First-principles data

Crystal	Space group	System	Theory	Remark	Specific surface energy [J m⁻²]
(111)-oriented Co2SrGeN surface	Cmcm	-	DFT (r2SCAN)	-	1.30
(111)-oriented Ir3Fe5 surface	Cmmm	-	DFT (r2SCAN)	-	2.58
(130)-oriented Cs2SiP2 surface	Ibam	-	DFT (r2SCAN)	-	0.16
Zr3TaSi2	Fmm2	(010) surface	DFT (r2SCAN)	-	2.51
(11-1)-oriented B-Ta2O5 surface	-	-	DFT (r2SCAN)	-	1.13
(001)-oriented CrB-type NbB surface	-	-	DFT (r2SCAN)	-	3.32
(100)-oriented Au3Ag2 surface	P4/m	-	DFT (PBEsol)	-	1.26
(211)-oriented AlInAg2Te4 surface	I-4	-	r2SCAN+rVV10	-	0.51
(111)-oriented pseudocubic Si3P4 surface	P-43m	-	DFT (r2SCAN)	may be polar	0.96
(311)-oriented cubic V2MnO4 surface	-	-	DFT (r2SCAN)	-	1.44
(10-11)-oriented Sc2Th surface	R-3m	-	DFT (r2SCAN)	-	1.15
(210)-oriented InCo2Ge surface	Fm-3m	-	DFT (r2SCAN)	-	0.80
(031)-oriented Ni8Gd2P surface	Amm2	-	DFT (r2SCAN)	-	1.98
(11-26)-oriented Ga4CdAs4S surface	R3m	-	r2SCAN+rVV10	may be polar	1.03
alpha-SrSiO3	C2/c	(110) surface	DFT (r2SCAN)	-	0.86
MgFeGaO4	P4122	(112) surface	r2SCAN+U	-	1.69
(101)-oriented CoSc5 surface	C2/m	-	DFT (r2SCAN)	-	1.09
(210)-oriented Ru2WLi surface	Fm-3m	-	DFT (r2SCAN)	-	2.79
petedunnite (ZnCaSi2O6)	C2/c	(010)-oriented surface	DFT (r2SCAN)	-	0.95
(10-11)-oriented SnGe3Te4 surface	R3m	-	r2SCAN+rVV10	-	0.35
(111)-oriented SnNiCoSc surface	F-43m	-	DFT (r2SCAN)	-	1.85
(001)-oriented Al3LiP2Se2 surface	P-4m2	-	DFT (r2SCAN)	-	0.48
(001)-oriented Fe2BaP2 surface	I4/mmm	-	DFT (r2SCAN)	-	0.76
(011)-oriented Y3Si surface	Pnma	-	DFT (r2SCAN)	-	1.16